According to r²SCAN, Al2GaNi4Y in R-3m, No. 166 has an electronic DOS in a window of about ±0.2 eV centered on the Fermi energy of 0.373 states/eV per atom, a G_Hill of 62.21 GPa, a modulus of elasticity (Hill average) of 160.4 GPa, a c11 of 239.1 GPa, a c12 of 103.2 GPa and a c13 of 80.30 GPa.